formula & symmetry & system & method & remark & result \\
\hline
MoF6 adsorbed on bare wurtzite ZnO(10-10) & - & coverage 0.75 per nm², intact & r2SCAN+rVV10 & not checked against measurements; at best metastable, as a reacted form is lower in r2SCAN+rVV10; a bond of the surface opens & adsorption energy E_ads (negative = exothermic) -2.34 eV \\
unmodified AlN (10-10) surface & - & ordered monolayer of the sulfonic acid C8H18O3S (R-SO3H → RSO3* + H*, R = octyl, H* on a surface anion), coverage 4.32 molecules nm⁻², 2 per surface cell & BEEF-vdW on rev-vdW-DF2 geometries & not checked against measurements & ΔE_rxn per molecule (vs uncoated surface + gas, negative if favourable) -4.58 eV \\
parallel MoSi2N4 bilayer with the top layer sliding from AbBcBbA BcCaCcB to AbBcBbA CaAbAaC stacking & - & biaxial strain of -2%, stacking sequence read from the bottom up, capital letters denote anions & DFT-LDA & not checked against measurements & shear DW energy (FK model) 1.327 eV/nm; line energy of a tensile domain wall in the Frenkel-Kontorova model 2.292 eV/nm; width of a tensile domain wall in the Frenkel–Kontorova model 15.04 nm \\
RuSi & Pm-3m & shear plane (110), shear direction [1-11], remaining stresses zero & DFT (r2SCAN) & not checked against measurements; approximate; only a few wavevectors were tested & true stress at the onset of the first instability (soft phonon mode) 15.6 GPa; engineering shear strain at the onset of instability 12.2 % \\
Ti(OiPr)4 adsorbed on Ge(100)-(2×1), with one Cl on each dimer atom & - & undissociated, 0.39 molecules/nm² & rev-vdW-DF2//r2SCAN+rVV10 & not checked against measurements & adsorption energy E_ads (negative = exothermic) -0.70 eV \\
HF2⁻-induced rupture of the Si–C bond of SiF3-C(SiH3)3 (a molecular model of SiC or SiCO) in aqueous media & - & 3 additional explicit H₂O, etchant at 1 mol L⁻¹, associative reaction path & ωB97M-V/SMD//B3LYP-D4 & this method missed its lab check & free energy of the pre-reaction complex with respect to the isolated reactants at 25 °C 33.5 kJ/mol; Gibbs energy change from the separated reactants to the first intermediate (adduct) at 25 °C -4.1 kJ/mol; ΔG_TS2 (Si-F bond forming + H transfer, T = 25 °C, relative to the free reactants) 5.3 kJ/mol; G_rel of intermediate 2 (adduct, 25 °C, reference: reactants at infinite separation) -3.9 kJ/mol; ΔG(INT3) vs. separated reactants (bond broken, new group on the center, 25 °C) 72.1 kJ/mol; relative free energy of the product complex (PC) at 25 °C, with the sum of the isolated reactants set to zero -119.0 kJ/mol \\
pristine bixbyite-type In2O3(111) & - & F atom (bonded to Mo; one of 4 alike) of intact adsorbed MoF6, adsorbed at a surface density of 0.56 × 10¹⁴ per cm² & r2SCAN ΔSCF on r2SCAN+rVV10 geometries & not checked against measurements; partly dissociated, with a bond stretched by over 18%; at best metastable, as a reacted form is lower; a bond of the surface opens & F 1s binding energy minus that of F bonded to Mo in gaseous MoF6 -3.64 eV; F 1s binding-energy shift excluding final-state relaxation, relative to F bound to Mo in gaseous MoF6 -2.29 eV; final-state contribution to the F 1s core-level shift relative to F bonded to Mo in gas-phase MoF6 -1.35 eV \\
α-cristobalite SiO2(101) with 4.9 single Si-OH groups per nm² & - & reaction O-Cu(dmap)* + H2O → O-Cu(OH)* + Hdmap (co-reactant's ligand exchange; following O-H* + Cu(dmap)2 → O-Cu(dmap)* + Hdmap; the grafted Cu is bonded to one O and one OH of the surface; dmap = 1-dimethylamino-2-propoxo), 1.63 nm² supercell & HSE06-D3(BJ)//r2SCAN+rVV10 & not checked against measurements; the reference surface relaxed to a lower form & precursor-state adsorption energy before reaction (negative = bound) -0.72 eV; energy of reaction between isolated reactants and isolated products 1.37 eV; energy of the adsorbed products relative to the separated reactants, before desorption -0.12 eV; product desorption energy 1.48 eV \\
Si(100)-(2×1), with one Cl on each dimer atom & - & etch step (*Si)2SnCl2 + Cl2(g) → (*Si)SnCl3 + *SiCl (Cl2 breaking the Sn-Si back bond; once the site has reacted with 1 Cl2; Sn in place of the reacting Si atom), 1.18 nm² cell & r2SCAN+rVV10 & not checked against measurements; includes the strain of a crowded layer & adsorption energy of the pre-reaction complex (negative if exothermic) -0.26 eV \\
Al:CdSe in the wurtzite (P6₃mc) phase at [Al] = 1.1×10²¹ cm⁻³ (6.25% of the Cd sites) & - & ordered neutral dopants, lattice constants fixed at pristine r2SCAN+rVV10 values & DFT (r2SCAN) & not checked against measurements & average linear lattice strain if the cell were allowed to relax -0.094 %; stress-free strain along c -0.008 %; basal-plane strain upon cell relaxation -0.137 %; dopant-induced linear strain normalized to dopant density -0.85 Å^3; calculated bandgap shift caused solely by the dopants' lattice strain 0.004 eV \\
atomic H adsorbed on Si-terminated MnP-type RhSi(011) (axes b < a < c) precovered with 15.2 Si per nm² & - & supercell area of 1.58 nm² & r2SCAN+rVV10//rev-vdW-DF2 & the same calculation in rev-vdW-DF2 missed its lab check on clean surfaces & E_form (ref. H2(g)) -0.57 eV; change in adsorption energy relative to the clean surface (positive = weaker binding) -0.20 eV \\
migration of the H atom deeper into Ru at its (10-10) surface & - & adsorbed hydrogen at 10.1 atoms per nm² (7 per cell), only the most loosely bound atom below the surface, moving from its most favorable site at most 2.15 Å deep to the most favorable one between 2.15 and 4.3 Å deep & BEEF-vdW on rescaled rev-vdW-DF2 geometries & not checked against measurements; the saddle leads to a state with another adatom moved & overall activation barrier E_a (not ZPE-corrected) 0.64 eV \\
amorphous ternary oxide containing indium and gallium in a mole ratio of 3 to 1 & - & O atom (bonded to 3 In and 1 Ga; 2.66 Å from the defect) at an O vacancy holding two H (charge 0; as two H on metals; the missing O was bonded to 2 In and 2 Ga; nearest metals Ga at 1.8 Å, In at 2.3 Å, Ga at 2.5 Å, In at 2.6 Å and Ga at 3.5 Å) & HSE06 on r2SCAN geometries & such values missed their lab check; a learned potential made the glass & ¹⁷O quadrupolar coupling constant C_Q -4.27 MHz \\
hexagonal La2O3 & - & Hf–vacancy complex (Hf_La–Va_La), charge -2, on the O site with 4 La at 2.37 to 2.45 Å, atom: Hf with 6 O at 2.05 to 2.26 Å, part of the defect & PBEsol ΔSCF on r2SCAN geometries & such values missed their lab check, which had only other elements; the frozen core may make Hf's shifts 10 to 20% too large & Hf 4f core-level binding energy shift relative to substitutional Hf on the La site in charge state +1 -0.44 eV \\
thermal ALD recipe for Rh on Rh(100) (pulse order: Rh(EtCp)(chd), O3, H2) & - & doses: 10 Pa for 2 s then 100 Pa for 10 s then 100 Pa for 10 s, with 5 s purges, chd: 1,3-cyclohexadiene & a mean-field microkinetic model on rev-vdW-DF2 (worse than guessing on published processes) & this model missed its lab check; the model has no sink for the precursor's carbon, so any that stays limits growth; saturation is unsure, as dense layers rebuild the surface; self-limited growth & net growth per cycle of rhodium at a deposition temperature of 200 °C 2.4 atoms/nm²; net growth per cycle of rhodium at a deposition temperature of 300 °C 2.6 atoms/nm²; net growth per cycle of rhodium at a deposition temperature of 400 °C 2.0 atoms/nm² \\
amorphous InGaZnO_x (In/Ga/Zn molar ratio 1/4/1) & - & In atom (with a share of the trapped electrons; neighbours O at 2.03, 2.13 and 2.16 Å; nearest metal Ga at 2.59 Å; 4.21 Å from the defect) at interstitial H (charge -1; as a hydroxyl; nearest metals Ga at 2.5 Å, Zn at 2.5 Å, Ga at 2.5 Å, Ga at 2.5 Å and Ga at 2.7 Å) & HSE06 on r2SCAN geometries & such values missed their lab check, which had only other elements; a learned potential made the glass; metals trap two of the electrons, and in HSE06 such forms are almost never as stable as charge +1; includes a lasting rearrangement of the glass; the sign means little, as η is near 1 & nuclear quadrupole interaction constant C_Q(¹¹⁵In) 416 MHz; quadrupolar asymmetry parameter η_Q 0.96 \\
monoclinic HfO2 & - & Mg–W complex (Mg_Hf–W_Hf), global-minimum configuration found for each charge state & hybrid DFT (HSE06) & the supercell may bias an open shell's anisotropy; not checked against measurements & dΔE_f/dε for (001) in-plane biaxial strain (positive in tension), q = -2, ε_F = 0 at the VBM -13 meV/%; linear coefficient of E_f(ε) for uniaxial stress in the [100] direction, ε > 0 in tension, charge state -2, ε_F at the VBM -71 meV/% \\
amorphous Ga-Zn oxide (Ga:Zn = 1:1) & - & Ga atom (bonded to 4 O; 3.88 Å from the defect) at an O vacancy (charge 0; the missing O was bonded to 1 Ga and 2 Zn; nearest metals Zn at 1.4 Å, Ga at 1.7 Å, Zn at 1.9 Å, Ga at 3.1 Å and Ga at 3.4 Å) & LAK on r2SCAN geometries & such values missed their lab check; a learned potential made the glass & ⁷¹Ga QCC (C_Q) 13.9 MHz \\
scission of the Si-N bond of Si(NH2)F2-N(SiH3)2 (a Si3N4 model cluster) by H2PO4⁻ in aqueous solution & - & 3 additional explicit H₂O, etchant at 1 mol L⁻¹, associative reaction path & ωB97M-V/SMD//B3LYP-D4 & this method missed its lab check & free energy of the adduct INT4 relative to the isolated reactants at 25 °C -36.5 kJ/mol; Gibbs free energy of TS5 (H transfer) relative to the separated reactants at 25 °C -18.3 kJ/mol; free-energy difference at 25 °C (fifth intermediate, an adduct, minus separated reactants) -38.8 kJ/mol; free energy of the sixth transition state (Si-N bond breaking) relative to the isolated reactants at 25 °C -19.2 kJ/mol; relative free energy of the product complex (PC) at 25 °C, with the sum of the isolated reactants set to zero -59.1 kJ/mol \\
rutile GeO2 & P42/mnm & Pd interstitial defect & r2SCAN with HSE06 band edges & a lower state may be missing; less sure for a partly filled d or f shell; an unsure finite-size correction; the host's gap may be too narrow & transition level (3+/4+) above E_v 0.65 eV; transition level (3+/4+) below E_c 3.11 eV; triple donor level (2+/3+) above E_v 1.72 eV; triple donor level (2+/3+) below E_c 2.03 eV \\
the reaction 9/13 ZrAl3(s) + Al(CH3)3(g) → 10/13 Al4C3(s) + 9/13 ZrC(s) + 9/2 H2(g) & - & - & optB88-vdW//rev-vdW-DF2 & this method missed its lab check, putting depositions too far uphill & reaction energy without zero-point or thermal corrections -0.24 eV; Gibbs free energy of reaction at 200 °C and 1 bar partial pressure of each gas -2.43 eV; Gibbs free energy of reaction at 300 °C and 1 bar partial pressure of each gas -2.71 eV; Gibbs free energy of reaction at 400 °C and 1 bar partial pressure of each gas -3.01 eV \\
MgO & - & Ga–vacancy complex (Ga_Mg–Va_O), charge 0, spin 1/2, about C4v symmetry, nucleus: Mg with 6 O at 2.03 to 2.12 Å, 4.25 Å from the atom with the most spin, mean of 4 alike & PBEsol on HSE06 geometries & the isotropic part lacks core polarization & A_iso(²⁵Mg) -3.08 MHz; anisotropic ²⁵Mg hyperfine coupling constant b (A∥ = a + 2b) -0.21 MHz \\
SrTiO3 (perovskite, 8 f.u. cell, 1 Pb in place of Sr) & - & stress-free, space group R3, pseudocubic axes a ≤ b ≤ c & r2SCAN+rVV10 & this method missed its lab check; the cell is polar, so this may be a frozen ferroelectric's response; omits the quantum motion that keeps real SrTiO3 non-polar & polar soft-mode frequency ω_SM along a 51 cm⁻¹; b-axis soft-mode frequency 51 cm⁻¹; c-axis soft-mode frequency 51 cm⁻¹; fractional soft-mode contribution to ε_ion along a 0.34; relative contribution of the soft mode to the lattice dielectric constant along b 0.34; fraction of the c-axis ionic permittivity due to the soft mode 0.34 \\
α-Al2O3 & R-3c & Co-on-Al substitution, charge -1, spin 3/2, about C3 symmetry, nucleus: O with 3 Al at 1.81 to 1.92 Å and 1 Co at 1.97 Å, 1.97 Å from the atom with the most spin, mean of 3 alike & PBEsol on HSE06 geometries & - & ¹⁷O isotropic hyperfine coupling constant -13.8 MHz; electron–nuclear dipolar coupling constant T for ¹⁷O (A∥ = A_iso + 2T) -3.56 MHz; electric quadrupole interaction constant eQV_zz/h of O-17 1.95 MHz; Voronoi spin population of the atom 0.070 electrons \\
zinc blende GaN with Li on 8.33% of the cation sites and Ta on 8.33% of the cation sites & - & stress-free, one quasi-random Ga40Li4Ta4N48 cell & r2SCAN+rVV10 & not checked against measurements & cell length a 4.522 angstrom \\
tantalum substituted for titanium at the (131) twin boundary in C54-structured TiSi2 & - & 1 solute atom per 0.73 nm², axes chosen with a < b < c & RPBE & not checked against measurements & energy change on moving the solute from a substitutional site in bulk TiSi2 to the most stable segregation site 0.06 eV \\
rhodium replacing one silicon atom in the outermost layer of the (0001) surface of Ti5Si3 terminated by silicon and titanium & - & - & RPBE on rescaled rev-vdW-DF2 geometries & the same calculation in rev-vdW-DF2 missed its lab check on pure metals & formation energy of substitutional Rh on the Si site (referenced to the elemental solids) 0.59 eV; energy of segregation from the corresponding site 5.1 Å deep to this site (negative if favorable) -0.48 eV \\
amorphous InGaZnO_x (In/Ga/Zn molar ratio 1/2/1) & - & In atom (bonded to 6 O; 2.21 Å from the defect) at an O vacancy (charge +2; the missing O was bonded to 1 In, 2 Ga and 1 Zn; nearest metals In at 2.2 Å, Ga at 2.3 Å, Ga at 2.3 Å, Zn at 2.4 Å and Ga at 3.2 Å) & LAK on r2SCAN geometries & such values missed their lab check, which had only other elements; a learned potential made the glass; includes a lasting rearrangement of the glass & nuclear quadrupole interaction constant C_Q(¹¹⁵In) 159 MHz \\
a-Ga2O3 & - & O atom (bonded to 3 Ga at 1.85 to 1.91 Å), defect-free, melt-quenched sample 5 & DFT (r2SCAN) & such values missed their lab check; a learned potential made the glass & ¹⁷O quadrupolar coupling constant C_Q 5.13 MHz; quadrupolar asymmetry parameter η_Q 0.43 \\
clean Cu(111) & - & surface Cu atom (bonded to H and 9 Cu, and to Si of the adsorbate; 0.1 Å above the adsorbate-free surface's top heavy atom) beside the adsorbed product of the step SiH3(NiPr2) → SiH3* + NiPr2*, adsorbed at a surface density of 1.14 × 10¹⁴ per cm² & r2SCAN ΔSCF on r2SCAN+rVV10 geometries & its lab check passed, but had no case like this; the product may have lower forms & Cu 2p3/2 binding energy (referenced to the Fermi level, calibrated to one measured line) 932.97 eV; Cu 2p3/2 core-level shift with respect to the substrate line 0.16 eV; Cu 2p3/2 initial-state shift vs. the substrate line 0.21 eV; ΔBE_final(Cu 2p3/2) vs. substrate peak -0.05 eV \\
second activated complex formed as HF splits the germanium–silicon bond of Ge(SiH3)(OH)F-SiH3 (a cluster mimicking SiGe) in aqueous solution & - & 3 further explicit waters, etchant at 1 mol/L, associative path; at this point: Ge-Si breaks & B3LYP-D4/C-PCM & - & Ge–Si(leaving group) distance 3.684 angstrom; imaginary-mode frequency ν_i (magnitude) 61 cm⁻¹ \\
clean Al(111) & - & ordered monolayer of the sulfonic acid C6H6O3S (R-SO3H → RSO3* + ½ H2, R = phenyl) & optB88-vdW on rev-vdW-DF2 geometries & this kind of calculation missed its lab check & optimal packing density among 3.63, 4.15 and 4.84 (lowest energy per molecule) 4.84 molecules/nm² \\